First-principles data

## CrMn3O8 in No. 12
MACE-MPA-0 (machine-learned potential) results
bulk modulus B0: 182 GPa

## Pt in No. 225
r²SCAN results
bulk modulus B0: 266 GPa
experimental value: bulk modulus 279 GPa

## SnSiC2 in No. 187
rev-vdW-DF2 results
bulk modulus B0: 74 GPa

## Ba3TaTi2O9 in No. 65
GGA-PBEsol results
bulk modulus B0: 178 GPa

## Mg4As2O9 in No. 147, P-3 configuration, 67% heteroatomic pairs
MACE-MPA-0 (machine-learned potential) results
bulk modulus B0: 140 GPa

## LiAg3Cl4 in No. 12
GFN1-xTB (tight binding) results
remark: doubtful: it relaxed to a cell whose proportions differ from the given one's by over 8%
bulk modulus B0: 50 GPa

## ZnRhP2 in No. 160
PET-OMat-S (machine-learned potential) results
bulk modulus B0: 88 GPa

## Mg2ZnSTe2 in No. 156
PET-OMat-S (machine-learned potential) results
bulk modulus B0: 39 GPa